Q: What does r2SCAN give for a random mixed crystal of GdGa$_{0.75}$Sc$_{0.25}$O$_{3}$ [Pnma, #62]?
A: The ΔE$_{mix}$ is 5.6 meV atom⁻¹, the regular-solution interaction parameter is 0.149 eV per shared site, the net spin magnetic moment per atom is 0.00 μB/atom, the density is 7.73 g/cm³ and the volume in excess of the Vegard's law prediction is 0.1 %.